{"formula": "TiTa2Fe3", "sg": "P4/mmm, no. 123", "case": "neutral Ti vacancy defect (VTi), cell size N_atoms = 24", "xc": "GGA-PBEsol", "density of states within about 0.4 eV of the Fermi level [states/eV per atom]": 0.784, "spin polarisation near the Fermi level [%]": 33.30, "net spin moment of the cell [μB]": 3.416, "largest spin moment on one atom [μB]": 0.924}
{"formula": "CaPt7Sb2P2", "sg": "I4/mmm, no. 139", "xc": "r²SCAN+SOC", "remark": "doubtful: the average over energy may be far from the value at the Fermi level itself, and can even change the other way", "density of states within about 0.4 eV of the Fermi level [states/eV per atom]": 0.350}
{"formula": "Nb6PdGa", "sg": "Pm-3, no. 200", "xc": "BEEF-vdW", "density of states within about 0.4 eV of the Fermi level [states/eV per atom]": 1.255}
{"formula": "CeGa2", "sg": "P6/mmm, no. 191", "case": "neutral Ga vacancy defect (VGa), cell size N_atoms = 24", "xc": "HISS", "remark": "doubtful: the cells may be in different spin or electronic states, so their differences needn't come from the stated change", "density of states within about 0.4 eV of the Fermi level [states/eV per atom]": 0.464, "spin polarisation near the Fermi level [%]": -1.93, "net spin moment of the cell [μB]": 8.985, "largest spin moment on one atom [μB]": 1.025}